Computed values

Task: estimate the r2SCAN result for Ta3WMo [C2/m, monoclinic].
Answer: energy of formation -0.14 eV/atom